substitutional S (for Al) at the Al3Sc/wurtzite-AlN (111)/(000-1) coincidence interface, AlN N-terminated (1.16 nm² of interface per solute atom, surface cell ratio 4:13, relative rotation 13.9°, residual AlN strain 3.2% / 3.2%) was studied in PBEsol (remark: the same calculation in r2SCAN missed its lab check; an idealized interface, with no sites tried inside the AlN; the conductor would break within itself first; the fracture surfaces are metastable), where its ΔW_sep per solute atom (Rice-Wang), solute on the Al3Sc fracture surface, negative for embrittlement equals -1.27 eV.

Within RPBE, Mg at the Mo(110)/TiN(111) coincidence interface with N-terminated TiN (0.98 nm² of interface per solute atom, surface cell ratio 14:13, relative rotation 0.8°, residual TiN strain 0.2% / -2.7%) (remark: the same calculation in r2SCAN missed its lab check; an idealized interface, with no sites tried inside the TiN; the fracture surfaces are metastable) is found to have a ΔW_sep per solute atom (Rice-Wang), solute on the TiN fracture surface, negative for embrittlement of -2.26 eV.

C at the Σ11 (332)[1-10] STGB in bcc W (1 solute atom per 0.94 nm²) was studied in RPBE (remark: only its sign in r2SCAN was checked against measurements), where its Rice-Wang change in work of separation per solute atom, solute left in its as-cleaved position (negative if embrittling) equals 0.65 eV.

Ag_Rh at the Σ5 (310)[001] STGB of CsCl-type RhAl (1 solute atom per 0.84 nm²) was studied in PBEsol (remark: not checked against measurements), where its solute-induced change in the work of separation per solute atom in the Rice-Wang model, lowest-energy site on either fracture surface (negative = embrittling) equals -1.14 eV.